Calculated properties

- rock salt GaN with Li on 4.17% of the cation sites and Ta on 4.17% of the cation sites, stress-free, one quasi-random Ga44Li2Ta2N48 cell: DFT (PBEsol) (remark: the same calculation in HSE06 missed its lab check) theoretical band gap E<sub>g</sub> (counting any defect levels) 0.7 eV